{"compound": "amorphous Ga-Zn oxide (Ga:Zn = 2:1)", "system": "O atom (bonded to 3 Ga at 1.84 to 1.93 Å) (the lower in coupling of 2 such), defect-free, quenched sample 5", "method": "LAK on r2SCAN geometries", "remark": "such values missed their lab check; a learned potential made the glass", "quadrupole coupling C_Q of ¹⁷O [MHz]": 5.01}
{"compound": "non-crystalline Ga-Zn oxide of metal composition Ga:Zn = 1:1", "system": "O atom (bonded to 2 Ga and 2 Zn; 3.68 Å from the defect) at interstitial H (charge -1; as a hydroxyl; nearest metals Ga at 2.4 Å, Zn at 2.5 Å, Zn at 2.5 Å, Ga at 2.8 Å and Ga at 3.0 Å)", "method": "r²SCAN", "remark": "such values missed their lab check; a learned potential made the glass; metals trap two of the electrons; the sign means little, as η is near 1", "quadrupole coupling C_Q of ¹⁷O [MHz]": -3.55, "field-gradient asymmetry η": 0.96}
{"compound": "non-crystalline In-Ga oxide of metal composition In:Ga = 1:5", "system": "O atom (bonded to 3 Ga at 1.83 to 1.99 Å), defect-free quenched configuration #7", "method": "LAK on r2SCAN geometries", "remark": "such values missed their lab check; a learned potential made the glass; the sign means little, as η is near 1", "quadrupole coupling C_Q of ¹⁷O [MHz]": -4.69}
{"compound": "non-crystalline In-Zn oxide of metal composition In:Zn = 2:1", "system": "O atom (bonded to 3 In and 1 Zn; 3.72 Å from the defect) at an O vacancy holding two H (charge +2; as one H on metal and a hydroxyl; the missing O was bonded to 4 In; nearest metals In at 1.9 Å, In at 2.4 Å, In at 2.5 Å, In at 2.9 Å and Zn at 3.5 Å)", "method": "HSE06 on r2SCAN geometries", "remark": "such values missed their lab check; a learned potential made the glass", "quadrupole coupling C_Q of ¹⁷O [MHz]": 1.84}
{"compound": "amorphous In-Ga oxide (In:Ga = 1:1)", "system": "O atom (bonded to 2 In and 1 Ga; to 3 In and 1 Ga without the defect; 3.07 Å from the defect) at an O vacancy (charge +2; the missing O was bonded to 3 In and 1 Ga; nearest metals In at 2.0 Å, In at 2.1 Å, Ga at 2.3 Å, In at 2.5 Å and Ga at 3.3 Å)", "method": "r²SCAN", "remark": "such values missed their lab check; a learned potential made the glass", "quadrupole coupling C_Q of ¹⁷O [MHz]": 5.16, "field-gradient asymmetry η": 0.49}
{"compound": "amorphous In-Zn oxide (In:Zn = 5:1)", "system": "O atom (bonded to 4 In; 3.18 Å from the defect) at an O vacancy (charge +2; the missing O was bonded to 3 In; nearest metals In at 2.3 Å, In at 2.5 Å, In at 3.0 Å, In at 3.6 Å and In at 3.7 Å)", "method": "LAK on r2SCAN geometries", "remark": "such values missed their lab check; a learned potential made the glass; includes a lasting rearrangement of the glass", "quadrupole coupling C_Q of ¹⁷O [MHz]": 3.08}
{"compound": "amorphous In-Zn oxide (In:Zn = 1:1)", "system": "O atom (bonded to 3 In and 1 Zn at 1.92 to 2.28 Å), defect-free, quenched sample 7", "method": "r2SCAN with semicore states", "remark": "such values missed their lab check; a learned potential made the glass", "quadrupole coupling C_Q of ¹⁷O [MHz]": 1.18}
{"compound": "amorphous indium gallium zinc oxide with an atomic ratio of In:Ga:Zn = 1:2:1", "system": "O atom (neighbours Ga at 1.82 Å (which has 4 O), In at 2.11 Å (5 O), In at 2.18 Å (5 O); 3.09 Å from the defect) at an O vacancy (charge 0; the missing O was bonded to 2 In and 1 Ga; nearest metals Zn at 1.5 Å, Ga at 1.8 Å, In at 2.2 Å, In at 2.4 Å and In at 3.7 Å)", "method": "LAK on r2SCAN geometries", "remark": "such values missed their lab check; a learned potential made the glass", "quadrupole coupling C_Q of ¹⁷O [MHz]": 5.93, "field-gradient asymmetry η": 0.36}